Simulation summary

At the PET-OMat-S (machine-learned potential) level, Co<sub>8</sub>C<sub>3</sub>N (space group C2/m, no. 12) shows a compression modulus of 243 GPa. According to SevenNet-0 (machine-learned potential), HfCo<sub>2</sub>B<sub>2</sub> (space group I4/mmm, no. 139) has a compression modulus of 268 GPa. According to MACE-MPA-0 (machine-learned potential), Co<sub>2</sub>Ni<sub>3</sub>Cu (space group P-3m1, no. 164) has a compression modulus of 186 GPa. At the PET-OMat-S (machine-learned potential) level, HfZr<sub>7</sub>Fe<sub>2</sub>Ni<sub>2</sub>As<sub>4</sub> (space group Cm, no. 8) shows a compression modulus of 134 GPa. At the rVV10 level, KC<sub>2</sub>N<sub>5</sub>H<sub>4</sub>O<sub>6</sub> (space group P1, no. 1) shows a compression modulus of 20 GPa. At the DFT-PBEsol level, SrCa<sub>2</sub>Au (space group P4mm, no. 99) shows a compression modulus of 26 GPa. According to PET-OMat-S (machine-learned potential), Co<sub>3</sub>RhCu<sub>4</sub>Al<sub>8</sub> (space group Imm2, no. 44) has a compression modulus of 144 GPa. According to DFT (LDA), GeS<sub>2</sub> (space group P2<sub>1</sub>/c, no. 14) has a compression modulus of 21 GPa. Experimentally, GeS2 (amorphous) has a bulk modulus of 13.5 GPa. At the DFT-PBEsol level, Ti<sub>15</sub>In<sub>6</sub>Bi<sub>2</sub>As (space group Fmmm, no. 69) shows a compression modulus of 116 GPa. According to DFT-r2SCAN, Hf<sub>2</sub>Zr<sub>2</sub>C (space group C2/m, no. 12) has a compression modulus of 120 GPa. At the MACE-MPA-0+D3(BJ) (machine-learned potential) level, SiAsS (space group P-1, no. 2) shows a compression modulus of 19 GPa. According to DFT-r2SCAN, MgBePb<sub>2</sub>P<sub>4</sub> (space group I-4, no. 82) has a compression modulus of 62 GPa.